We ran HSE06@PBE on ZrGeO$_{4}$ (space group P$\bar{4}$m2, tetragonal) (at 12 GPa) and found that its computed smallest direct gap is 2.823 eV. When VPt2Se4Te2 (space group C2/m) (-0.8% uniaxial strain along [010]) is calculated with PBE+D3(BJ), the net magnetic moment is 0.18 μB per atom. We ran GGA-PBEsol on rock salt CdTe (space group Fm$\bar{3}$m, cubic) (-1.5% biaxial strain in the (001) plane) and found that its density of states within about 0.2 eV of the Fermi level is 0.420 states/eV per atom, its mean Fermi velocity is 6.048 10⁵ m/s, its energy relative to the unstrained cell is 4.747 meV/atom and its mean in-plane stress, positive in tension is -1.851 GPa. When Zr$_{2}$TiMoS$_{8}$ (space group P2/m, monoclinic) (+1% uniaxial strain along [100]) is calculated with rev-vdW-DF2, the longest distance from Mo to its first shell of neighbours is 2.466 Å and the mean transverse strain is -0.164 %. We ran GGA-PBE on SnGe$_{7}$Si$_{4}$ (space group Cm, monoclinic) (-2.25% biaxial strain in the (010) plane, other dimensions held) and found that its mean in-plane stress, positive in tension is -4.215 GPa. When LaLuO3 (space group P3m1) is calculated with r²SCAN (remark: doubtful: it includes the strain energy of another functional's geometry), the formation energy is -3.68 eV per atom. When NiCu (space group Pmma, orthorhombic) is calculated with MEAM (force field), the energy relative to the P-6m2 order is 4.127 meV/atom. When GeSi$_{2}$O$_{6}$ (space group C222, orthorhombic) (+1.2% biaxial strain in the (100) plane) is calculated with rigid-ion Morse (force field), the energy relative to the unstrained cell is 2.576 meV/atom and the mean in-plane stress, positive in tension is 2.316 GPa.